{"formula": "orthorhombic F1 O1 Y1", "sg": "Pnma, no. 62", "case": "(101) face, outermost layer F, subsurface F", "xc": "DFT (r2SCAN)", "displacement of surface fluorine atoms away from the middle of the slab [Å]": 0.02}
{"formula": "rhombohedral Cu1 Ni3", "sg": "R3̄m, no. 166", "case": "(101̄1) face, outermost layer half a plane of Cu, subsurface Ni", "xc": "DFT (r2SCAN)", "displacement of surface copper atoms away from the middle of the slab [Å]": -0.07}
{"formula": "monoclinic O7 Sc5", "sg": "C2/m, no. 12", "case": "(101) face, outermost layer O, subsurface O and O", "xc": "DFT (r2SCAN)", "displacement of surface oxygen atoms away from the middle of the slab [Å]": -0.23}
{"formula": "orthorhombic Hf2 Mg1 O5", "sg": "Cmcm, no. 63", "case": "(110) face, outermost layer 2 O, subsurface O", "xc": "DFT (r2SCAN)", "displacement of surface oxygen atoms away from the middle of the slab [Å]": -0.08}
{"formula": "LaAgO2", "sg": "P63/mmc", "case": "(10-10) surface, ending in AgO2 over 2 La", "xc": "DFT (r2SCAN)", "displacement of surface silver atoms away from the middle of the slab [Å]": -0.28, "displacement of surface oxygen atoms away from the middle of the slab [Å]": -0.24}
{"formula": "NbRh", "sg": "Pmma", "case": "(001) surface, ending in Rh over 2 Nb", "xc": "DFT (r2SCAN)", "displacement of surface rhodium atoms away from the middle of the slab [Å]": -0.17}
{"formula": "cubic Mg1 S4 Yb2", "sg": "Fd3̄m, no. 227", "case": "(110) face, outermost layer half a plane of YbS₂, subsurface YbMgS₂", "xc": "DFT (r2SCAN)", "displacement of surface sulfur atoms away from the middle of the slab [Å]": 0.03, "displacement of surface ytterbium atoms away from the middle of the slab [Å]": -0.18}
{"formula": "BaYCuSe3", "sg": "Cmcm", "case": "(010) surface, ending in half a plane of Ba over half a plane of Ba and 2 Se", "xc": "r²SCAN+rVV10", "displacement of surface barium atoms away from the middle of the slab [Å]": -0.47}
{"formula": "YNi2Ge2", "sg": "I4/mmm", "case": "(101) surface, ending in half a plane of Y over Ni", "xc": "DFT (r2SCAN)", "displacement of surface yttrium atoms away from the middle of the slab [Å]": -0.37}
{"formula": "CaPd2Al3", "sg": "P6/mmm", "case": "(10-10) surface, ending in half a plane of Al over Pd", "xc": "DFT (r2SCAN)", "displacement of surface aluminum atoms away from the middle of the slab [Å]": -0.13}
{"formula": "hexagonal BaVS₃", "sg": "P6₃/mmc, no. 194", "case": "(101̄0) face, outermost layer BaS, subsurface 2 S", "xc": "DFT (r2SCAN)", "displacement of surface sulfur atoms away from the middle of the slab [Å]": 0.02, "displacement of surface barium atoms away from the middle of the slab [Å]": -0.36}
{"formula": "tetragonal Cr1 F7 Rb3", "sg": "P4/mbm, no. 127", "case": "(100) face, outermost layer Rb, subsurface F", "xc": "r²SCAN+U", "displacement of surface rubidium atoms away from the middle of the slab [Å]": -0.14}